First-principles data

| Compound | Symmetry | Case | Method | Remark | Result |
|---|---|---|---|---|---|
| gas-phase dissociation WOF4(NHMe2) → WF4(NHMe2) + O | - | - | ωB97M-V//ωB97X-D3(BJ) | not checked against measurements | bond dissociation energy D_0 7.00 eV |
| antipolar Pbca phase of ZrO<sub>2</sub> with 6.25% of the cations replaced by Ce, layer by layer, in adjacent cation planes normal to the b axis of the ferroelectric phase | - | no applied stress or strain, modeled with a Zr<sub>30</sub>Ce<sub>2</sub>O<sub>64</sub> cell | HSE06 on r2SCAN+rVV10 geometries | not checked against measurements | computed band gap (counting any defect levels) 4.11 eV |
| *RuF5 + *AlH2 → *RuF4 + *AlH2F on Al-terminated RuAl(100) | - | - | harmonic transition-state theory on RPBE//rev-vdW-DF2 | - | log10 of the forward rate constant in s⁻¹ at 200 °C, per site at unit coverages 4.0; log10 of the forward rate constant in s⁻¹ at 300 °C, per site at unit coverages 5.7; log10 of the forward rate constant in s⁻¹ at 400 °C, per site at unit coverages 6.8; log10(k<sub>rev</sub>/s⁻¹) at 300 °C, per site at unit coverages -11.6 |
| the gas-phase dissociative electron attachment e⁻ + SbI → Sb + I⁻ | - | - | r2SCAN-D4//ωB97X-D3(BJ) | not checked against measurements | thermochemical threshold at 0 K -0.81 eV |
| Cu vacancy on Al/Cu-terminated D513 Cu2Al3(11-20) | - | unreconstructed | DFT (r2SCAN) | not checked against measurements; this ideal face wouldn't be stable in equilibrium | Vineyard attempt frequency across [001] 30 THz; modulus of the imaginary normal-mode frequency at the saddle-point configuration, across [001] 1.8 THz |
| hydroxylated α-cristobalite SiO<sub>2</sub>(101) with 4.9 single silanols per nm² | - | etch step (*O)3Si(OH) + HF(g) → (*O)2SiF(OH) + *OH (HF breaking the Si-O back bond), simulation cell with a 1.63 nm² cross-section parallel to the surface | RPBE//r2SCAN+rVV10 | r2SCAN+rVV10 missed its lab check on barriers; a higher saddle may lie on the way | energy barrier from the adsorbed state 1.36 eV; energy of the transition state relative to the isolated reactants 0.96 eV; transition-state energy relative to the final state, E<sub>TS</sub> − E<sub>FS</sub> 0.26 eV |
| amorphous ZrO2 on amorphous Al2O3 | - | Zr atom (bonded to 6 O at 2.00 to 2.30 Å; 2.5 Å from the defect's centre; 5.0 Å into the amorphous ZrO2 from the interface) at an O vacancy (charge +2; 3.1 Å into the amorphous ZrO2 from the interface) in a stack | r2SCAN ΔSCF on HSE06 geometries | atoms' shifts narrowly missed their lab check; one small model of the interface; includes a wider rearrangement of the stack | E<sub>B</sub>(Zr 3d, with defect) − E<sub>B</sub>(Zr 3d, same atom without defect) 0.27 eV |
| one Pd atom on free-standing monolayer 1H-MoS2 with one S vacancy in the upper face, at 4% biaxial tension | - | - | rev-vdW-DF2 on r2SCAN+rVV10 geometries | not checked against measurements; from below, a trap on the path costs more to leave | energy barrier for penetration through the sheet from above, measured from the landing site 4.03 eV; activation energy for passing through the sheet from below, starting from the landing site 2.12 eV |
| monoclinic ZrO2 | P21/c | interstitial O next to interstitial O, charge +2, C1 symmetry, local vibrational mode: the 2nd highest of 2 | HSE06 at r2SCAN's lattice | its lab check passed, but had no case like this; may lie within the host's longitudinal optical band | harmonic vibrational frequency 962 cm⁻¹ |
| gaseous n-Si4H10 | - | name: tetrasilane | PBE0-D3(BJ)//ωB97X-D3(BJ) | this method's mean absolute error is over its lab check's limit | electron affinity E(optimized neutral) − E(optimized anion) 0.26 eV |
| the aqueous cleavage of the Si-Si bond of SiH2(OH)-SiH2F (a cluster model of silicon) by water | - | 3 further explicit waters, in pure water, associative path | r2SCAN-D4/SMD//B3LYP-D4 | this method missed its lab check | G<sub>rel</sub> of the reactant complex (RC) at 25 °C, with the infinitely separated reactants set to zero 11.4 kJ mol⁻¹; free energy of activation from the separated reactants to the first transition state at 25 °C (Si–O bond formation with 2 hydrogen transfers) 58.4 kJ mol⁻¹; relative Gibbs energy of the intermediate adduct (25 °C, separated reactants taken as zero) 52.5 kJ mol⁻¹; G<sub>rel</sub> of TS2 (Si–Si scission + 2 H transfers, 25 °C, zero at isolated reactants) 98.3 kJ mol⁻¹; ΔG(separated reactants → product complex) at 25 °C -99.9 kJ mol⁻¹ |
| wurtzite AlN with Y on 16.7% of the cation sites | - | (0001) film at +3% biaxial strain, one quasi-random Al40Y8N48 cell | DFT-PBEsol | not checked against measurements | open-circuit LA velocity along c, v<sub>L</sub>^D 8.62 km s⁻¹ |